crystal & space group & method & result \\
\hline
Hf2Sn & Pnma & r²SCAN & number of 5d electrons per hafnium atom in filled states 3.1; centroid of the occupied Hf 5d PDOS (E_F = 0) -1.73 eV; number of 5s electrons per tin atom in filled states 1.3; centroid of the occupied Sn 5s PDOS (E_F = 0) -8.15 eV; number of 5p electrons per tin atom in filled states 2.9; centroid of the occupied Sn 5p PDOS (E_F = 0) -3.07 eV \\
Tc6PdPt & P-6m2 & r²SCAN & number of 4d electrons per technetium atom in filled states 6.0; centroid of the occupied Tc 4d PDOS (E_F = 0) -3.08 eV; number of 4d electrons per palladium atom in filled states 9.1; centroid of the occupied Pd 4d PDOS (E_F = 0) -4.16 eV; number of 5d electrons per platinum atom in filled states 8.7; centroid of the occupied Pt 5d PDOS (E_F = 0) -4.49 eV \\
GaAl2(PO4)3 & C2 & r²SCAN & number of 4s electrons per gallium atom in filled states 0.5; occupied Ga 4s band centre relative to the VBM -7.18 eV; number of 4p electrons per gallium atom in filled states 0.8; occupied Ga 4p band centre relative to the VBM -4.37 eV; number of 3p electrons per aluminum atom in filled states 0.7; occupied Al 3p band centre relative to the VBM -4.32 eV \\
Ni(NO3)3 & Ima2 & r2SCAN+U & number of 3d electrons per nickel atom in filled states 8.1; centroid of the occupied Ni 3d PDOS (E_F = 0) -3.28 eV; number of 2p electrons per nitrogen atom in filled states 1.8; centroid of the occupied N 2p PDOS (E_F = 0) -8.05 eV; number of 2p electrons per oxygen atom in filled states 4.4; centroid of the occupied O 2p PDOS (E_F = 0) -3.58 eV \\
HfTiMnFe & P4mm & r²SCAN & number of 5d electrons per hafnium atom in filled states 3.2; centroid of the occupied Hf 5d PDOS (E_F = 0) -2.20 eV; number of 3d electrons per titanium atom in filled states 2.9; centroid of the occupied Ti 3d PDOS (E_F = 0) -1.75 eV; number of 3d electrons per manganese atom in filled states 5.7; centroid of the occupied Mn 3d PDOS (E_F = 0) -2.43 eV \\
La2Ag2In3 & Cmcm & r²SCAN & number of 5d electrons per lanthanum atom in filled states 2.1; centroid of the occupied La 5d PDOS (E_F = 0) -1.65 eV; number of 4f electrons per lanthanum atom in filled states 0.1; centroid of the occupied La 4f PDOS (E_F = 0) -1.10 eV; number of 4d electrons per silver atom in filled states 9.7; centroid of the occupied Ag 4d PDOS (E_F = 0) -4.83 eV \\
Ti2RhIn & P4/mmm & r²SCAN & number of 3d electrons per titanium atom in filled states 2.8; centroid of the occupied Ti 3d PDOS (E_F = 0) -1.85 eV; number of 4d electrons per rhodium atom in filled states 8.3; centroid of the occupied Rh 4d PDOS (E_F = 0) -3.30 eV; number of 5s electrons per indium atom in filled states 1.1; centroid of the occupied In 5s PDOS (E_F = 0) -6.30 eV \\
MgAl2O4 & Imma & r²SCAN & number of 3p electrons per aluminum atom in filled states 0.7; occupied Al 3p band centre relative to the VBM -3.62 eV; number of 2p electrons per oxygen atom in filled states 5.3; occupied O 2p band centre relative to the VBM -2.34 eV \\
AgIrO4 & P-1 & r²SCAN & number of 4d electrons per silver atom in filled states 9.6; centroid of the occupied Ag 4d PDOS (E_F = 0) -2.85 eV; number of 5d electrons per iridium atom in filled states 6.3; centroid of the occupied Ir 5d PDOS (E_F = 0) -4.67 eV; number of 2p electrons per oxygen atom in filled states 4.7; centroid of the occupied O 2p PDOS (E_F = 0) -4.54 eV \\
Tl3Pb2US6 & C2/m & r2SCAN+rVV10 & number of 6d electrons per uranium atom in filled states 2.7; number of 5f electrons per uranium atom in filled states 2.8; occupied U 5f band centre relative to the VBM -0.72 eV; number of 3p electrons per sulfur atom in filled states 4.5; occupied S 3p band centre relative to the VBM -2.04 eV \\
CaHf2TeO8 & Cmmm & r²SCAN & number of 2p electrons per oxygen atom in filled states 5.0; occupied O 2p band centre relative to the VBM -2.36 eV \\
Ta3Al2N & P4132 & r²SCAN & number of 5d electrons per tantalum atom in filled states 3.9; centroid of the occupied Ta 5d PDOS (E_F = 0) -3.05 eV; number of 3p electrons per aluminum atom in filled states 2.3; centroid of the occupied Al 3p PDOS (E_F = 0) -3.97 eV; number of 2p electrons per nitrogen atom in filled states 4.1; centroid of the occupied N 2p PDOS (E_F = 0) -6.25 eV \\
Ba2SnGe & P21/m & r²SCAN & number of 5p electrons per barium atom in filled states 6.0; centroid of the occupied Ba 5p PDOS (E_F = 0) -14.30 eV; number of 5s electrons per tin atom in filled states 1.6; centroid of the occupied Sn 5s PDOS (E_F = 0) -7.18 eV; number of 5p electrons per tin atom in filled states 3.5; centroid of the occupied Sn 5p PDOS (E_F = 0) -2.01 eV \\
SrAuSn2 & Cmcm & r²SCAN & number of 5d electrons per gold atom in filled states 9.7; centroid of the occupied Au 5d PDOS (E_F = 0) -5.23 eV; number of 5s electrons per tin atom in filled states 1.6; centroid of the occupied Sn 5s PDOS (E_F = 0) -7.57 eV; number of 5p electrons per tin atom in filled states 3.1; centroid of the occupied Sn 5p PDOS (E_F = 0) -2.95 eV \\
BaAc2BeS5 & I4/mcm & r²SCAN & number of 5p electrons per barium atom in filled states 6.0; occupied Ba 5p band centre relative to the VBM -12.20 eV; number of 6d electrons per actinium atom in filled states 1.8; number of 5f electrons per actinium atom in filled states 0.5; occupied Ac 5f band centre relative to the VBM -2.59 eV; number of 3p electrons per sulfur atom in filled states 4.8 \\
C15H16N2 & P-1 & r2SCAN+rVV10 & number of 2p electrons per carbon atom in filled states 2.8; occupied C 2p band centre relative to the VBM -5.15 eV; number of 1s electrons per hydrogen atom in filled states 0.7; occupied H 1s band centre relative to the VBM -6.00 eV; number of 2p electrons per nitrogen atom in filled states 3.6; occupied N 2p band centre relative to the VBM -5.18 eV \\
La2Ni3PdGa4 & P-4m2 & r²SCAN & number of 4d electrons per palladium atom in filled states 9.2; centroid of the occupied Pd 4d PDOS (E_F = 0) -3.61 eV; number of 4s electrons per gallium atom in filled states 1.2; centroid of the occupied Ga 4s PDOS (E_F = 0) -6.52 eV; number of 4p electrons per gallium atom in filled states 2.2; centroid of the occupied Ga 4p PDOS (E_F = 0) -2.70 eV \\
Mn5O8 & C2/m & r2SCAN+U & number of 3d electrons per manganese atom in filled states 4.9; occupied Mn 3d band centre relative to the VBM -3.59 eV; number of 2p electrons per oxygen atom in filled states 5.0; occupied O 2p band centre relative to the VBM -3.79 eV \\
Sc2CuSb4 & P-4m2 & r²SCAN & number of 5p electrons per antimony atom in filled states 3.6; centroid of the occupied Sb 5p PDOS (E_F = 0) -3.06 eV \\
SnNb4Se8 & C2/m & r2SCAN+rVV10 & number of 5s electrons per tin atom in filled states 1.9; centroid of the occupied Sn 5s PDOS (E_F = 0) -6.36 eV; number of 5p electrons per tin atom in filled states 1.7; number of 4d electrons per niobium atom in filled states 4.2; centroid of the occupied Nb 4d PDOS (E_F = 0) -2.62 eV; number of 4p electrons per selenium atom in filled states 4.3 \\
CaAgSn2 & Cmcm & r²SCAN & number of 4d electrons per silver atom in filled states 9.8; centroid of the occupied Ag 4d PDOS (E_F = 0) -5.40 eV; number of 5s electrons per tin atom in filled states 1.6; centroid of the occupied Sn 5s PDOS (E_F = 0) -7.40 eV; number of 5p electrons per tin atom in filled states 3.1; centroid of the occupied Sn 5p PDOS (E_F = 0) -2.88 eV \\
CrMn6GaN2 & P4/mmm & r²SCAN & number of 3d electrons per chromium atom in filled states 4.9; centroid of the occupied Cr 3d PDOS (E_F = 0) -2.57 eV; number of 3d electrons per manganese atom in filled states 5.6; centroid of the occupied Mn 3d PDOS (E_F = 0) -3.16 eV; number of 4s electrons per gallium atom in filled states 1.4; centroid of the occupied Ga 4s PDOS (E_F = 0) -7.11 eV \\
MgPuBr6 & P-31m & r2SCAN+rVV10 & number of 6d electrons per plutonium atom in filled states 2.3; number of 5f electrons per plutonium atom in filled states 5.0; occupied Pu 5f band centre relative to the VBM -1.21 eV; number of 4p electrons per bromine atom in filled states 5.3; occupied Br 4p band centre relative to the VBM -1.52 eV \\
Cs2Zn4V4O15 & C2/c & r²SCAN & number of 2p electrons per oxygen atom in filled states 5.0; occupied O 2p band centre relative to the VBM -2.10 eV \\